{"compound": "Ta2Se", "space_group": "P4/nmm", "system": "(100) face, 8.4 Å thick", "method": "PBE", "average nearest-neighbor distance [angstrom]": 2.682, "height difference between the highest and lowest nuclei in the film [angstrom]": 7.101, "smallest interatomic separation [angstrom]": 2.610}